DFT results

Si$_8$C$_7$Ge (F$\bar{4}$3m), neutral silicon on the carbon site (Si$_\text{C}$) (site 1 of 2), 64-atom cell, from the pure elements by r²SCAN+rVV10 -> E$_{form}$ 2.49 eV
NaTlS$_3$ (Cm), neutral sodium on the thallium site (Na$_\text{Tl}$), 30-atom cell, from the pure elements by r2SCAN -> E$_{form}$ -1.34 eV
Ta$_2$MoAlN$_2$ (P4/nmm), neutral tantalum vacancy (V$_\text{Ta}$) (site 2 of 2), 48-atom cell, from the pure elements by HSE06 (remark: doubtful: it includes the strain energy of another functional's geometry) -> E$_{form}$ -0.24 eV
Ba$_2$YAg$_3$Bi$_4$ (P$\bar{4}$m2), neutral bismuth vacancy (V$_\text{Bi}$) (site 1 of 3), 30-atom cell, from the pure elements by HSE06 (remark: doubtful: it includes the strain energy of another functional's geometry) -> E$_{form}$ 0.78 eV
Mg$_3$Cd$_2$HgS$_6$ (Cm), neutral magnesium vacancy (V$_\text{Mg}$) (site 2 of 3), 36-atom cell, from the pure elements by r2SCAN -> E$_{form}$ 6.30 eV
Sr2PAt (R-3m), neutral At-on-Sr antisite, 28-atom cell, from the pure elements by r2SCAN -> E$_{form}$ 3.93 eV
ordered TiMo$_4$Ge$_{1.5}$Si$_{1.5}$ (P1), neutral titanium vacancy (V$_\text{Ti}$), 32-atom cell, from the pure elements by PET-OMat-S (machine-learned potential) -> E$_{form}$ 2.50 eV
Ti$_3$Co$_4$Ni$_2$Al$_3$ (P4mm), neutral cobalt on the nickel site (Co$_\text{Ni}$) (13-fold site), 48-atom cell, from the pure elements by PBEsol -> E$_{form}$ -0.11 eV